wurtzite GaN (P63mc), Zn on Ga's site next to Zn on Ga's site, charge 0, spin 1, about Cs symmetry, nucleus: Ga with 4 N at 1.93 to 1.95 Å, 1.93 Å from the atom with the most spin by HSE06 (remark: probably depends on the cell's size; the isotropic part lacks core polarization) => ⁶⁹Ga A-tensor eigenvalue of least magnitude -54.3 MHz, intermediate-magnitude principal value of the ⁶⁹Ga hyperfine tensor -54.7 MHz, largest-magnitude principal value of the ⁶⁹Ga hyperfine tensor -56.4 MHz